First-principles data

Q: What does DFT (PBEsol) give for Mg2Pb5Se2Te5 [R3m]?
A: The enthalpy of formation is -0.38 eV per atom.

Task: estimate the DFT (PBEsol) result for Rb₄ZnCdPbSn [Cm, no. 8].
Answer: enthalpy of formation -0.14 eV per atom

Task: estimate the r²SCAN+SOC result for Mg₃Cu₄Ga intermetallic [I4/mmm, no. 139].
Answer: enthalpy of formation -0.10 eV per atom

Q: What does vdW-DF3-opt1 give for AgLi₂InF₆ (silver lithium indium fluoride) [R3, no. 146] (remark: doubtful: it includes the strain energy of another functional's geometry)?
A: The enthalpy of formation is -2.46 eV per atom.

Q: What does r2SCAN meta-GGA give for SrNi₂Pb₂ intermetallic [I4/mmm, no. 139]?
A: The enthalpy of formation is -0.19 eV per atom.

Task: estimate the r²SCAN-L result for InGaCdO₄ (indium gallium cadmium oxide) [R3m, no. 160] (remark: doubtful: it includes the strain energy of another functional's geometry).
Answer: enthalpy of formation -1.68 eV per atom

Task: estimate the r2SCAN meta-GGA result for Ni₂TlSe₂ (nickel thallium selenide) [I4/mmm, no. 139].
Answer: enthalpy of formation -0.31 eV per atom

Q: What does DFT-LDA give for Ta₂MoFe intermetallic [Fm-3m, no. 225]?
A: The enthalpy of formation is -0.21 eV per atom.

Q: What does PET-OMat-S (machine-learned potential) give for AgGaSnSe4 [Imma]?
A: The enthalpy of formation is -0.33 eV per atom.

Task: estimate the PET-OMat-S (machine-learned potential) result for TiFe₄In intermetallic [F-43m, no. 216].
Answer: enthalpy of formation -0.15 eV per atom

Q: What does r2SCAN meta-GGA give for Ni₂Au₂In₅Bi intermetallic [P3m1, no. 156]?
A: The enthalpy of formation is -0.09 eV per atom.

Task: estimate the HSE06 hybrid DFT result for NaMgAsO4 [I-4].
Answer: enthalpy of formation -2.02 eV per atom

Q: What does WC give for Sr2FeMoO6 [I4/m] (remark: doubtful: it includes the strain energy of another functional's geometry)?
A: The enthalpy of formation is -2.54 eV per atom.

Task: estimate the AM05 result for Sc₆MgZnN₂ (scandium magnesium zinc nitride) [R32, no. 155] (remark: doubtful: it includes the strain energy of another functional's geometry).
Answer: enthalpy of formation -1.01 eV per atom

Task: estimate the DFT (PBEsol) result for Cr₃Al₄ intermetallic [I4/mmm, no. 139].
Answer: enthalpy of formation -0.09 eV per atom

Q: What does r2SCAN meta-GGA give for KCu₂PSe₄ [I222, no. 23]?
A: The enthalpy of formation is -0.44 eV per atom.

Task: estimate the DFT (PBEsol) result for Au2AsPSe8 [P-4].
Answer: enthalpy of formation 0.05 eV per atom

Task: estimate the PET-OMat-S (machine-learned potential) result for Y₃Ni₃Cd₂N₂ (yttrium nickel cadmium nitride) [R-3m, no. 166].
Answer: enthalpy of formation -0.39 eV per atom

Q: What does MS-PBEl give for Rh₃MnAs₄ (rhodium manganese arsenide) [Pm, no. 6] (remark: doubtful)?
A: The enthalpy of formation is -0.49 eV per atom.

Task: estimate the DFT-LDA result for Mo₅V₃ intermetallic [Cmmm, no. 65] (remark: doubtful: it includes the strain energy of another functional's geometry).
Answer: enthalpy of formation -0.11 eV per atom

Q: What does HSE06 hybrid DFT give for NbMnPtAl [F-43m]?
A: The enthalpy of formation is -0.38 eV per atom.

When HgS (phase not stated) is measured, the formation enthalpy is -58.2 kJ/mol (298 K).
Q: What does vdW-DF3-opt1 give for NaCl-type HgS?
A: The enthalpy of formation is -0.12 eV per atom.

Q: What does DFT (PBEsol) give for Ca₃Al₃Sn₂VO₁₄ [P321, no. 150]?
A: The enthalpy of formation is -2.56 eV per atom.

Task: estimate the r2SCAN meta-GGA result for HfFe₂Ge (hafnium iron germanide) [Fm-3m, no. 225] (remark: doubtful).
Answer: enthalpy of formation -0.19 eV per atom

Q: What does PET-OMat-S (machine-learned potential) give for Pb₂Hg₆Se₄Te₃S [Fmm2, no. 42]?
A: The enthalpy of formation is -0.20 eV per atom.

Q: What does PBEsol+D3(BJ) give for In₈Pb₂AsP₃ [Pm, no. 6] (remark: doubtful: it includes the strain energy of another functional's geometry)?
A: The enthalpy of formation is -0.01 eV per atom.

Task: estimate the PET-OMat-S (machine-learned potential) result for Y₃GaSe₂ (yttrium gallium selenide) [C2/c, no. 15].
Answer: enthalpy of formation -1.44 eV per atom

Task: estimate the DFT (PBEsol) result for Ni₂MnFe intermetallic [Pmm2, no. 25].
Answer: enthalpy of formation 0.01 eV per atom

Q: What does PET-OMat-S (machine-learned potential) give for TiW2TaC4 [P2/m]?
A: The enthalpy of formation is -0.33 eV per atom.

Q: What does SCAN give for ordered Pd₂Ge₀.₅Si₀.₅ [P4/mmm, no. 123]?
A: The enthalpy of formation is -0.62 eV per atom.

Task: estimate the r2SCAN meta-GGA result for Zr₃As₄ (zirconium arsenide) [I-43d, no. 220].
Answer: enthalpy of formation -1.08 eV per atom

Task: estimate the DFT-LDA result for Al₂O (aluminum oxide) [I4₁/amd, no. 141] (remark: doubtful: it includes the strain energy of another functional's geometry).
Answer: enthalpy of formation -1.36 eV per atom